Calculated properties

[PBE+D3(BJ)] 14H-SiC in P3m1, (0001) biaxial strain, ε = -0.8%: computed VBM–CBM gap = 1.77 eV; vs experimental value: unstrained SiC (4H, P63mc): band gap = 3.26 eV (below 5 K)
[PET-OMat-S (machine-learned potential)] MgHgO2 in P3m1: lowest zone-center optical phonon frequency (negative if imaginary) = 57.42 1/cm
[mBJ] Li2TiGeO5 in P4/nmm, external pressure of 15 GPa (remark: doubtful): directionally averaged hole effective mass (harmonic mean) = 3.266 m_e
[r²SCAN] Zn2SSe in Pmn21, ε_biax = +1.6% in the (010) plane, all other strains zero: ⟨d_NN⟩ = 2.385 angstrom, shortest center-to-vertex distance in the Zn coordination polyhedron = 2.350 angstrom, distance from Zn to its farthest first-shell neighbor = 2.471 angstrom
[PBEsol] SrBaHf2O6 in Fm-3m: lowest zone-center optical phonon frequency (negative if imaginary) = -131.4 1/cm
[PBE0@PBE] Cs2FI in R-3m, external pressure of 3 GPa: computed VBM–CBM gap = 5.49 eV
[PBE] Mg2Zn3S4Se in R3m: computed VBM–CBM gap = 2.06 eV
[RPBE] AgTaO3 in R-3c: computed VBM–CBM gap = 2.10 eV
[r²SCAN] CsVO2F2 in Pnma: highest spin magnetic moment among all atomic sites = 0.000 Bohr magnetons
[PBE] Sr2HfZrO6 in P4/mmm: E_f = -3.42 eV/atom
[LDA] Zn2Ge in Fm-3m: bulk modulus K = 78 GPa
[LDA] In3GaAs4 in R3m, +1.6% biaxial strain in the (0001) plane: strain energy per atom = 5.091 meV per atom, average of the two in-plane principal stresses (tension taken as positive) = 1.933 GPa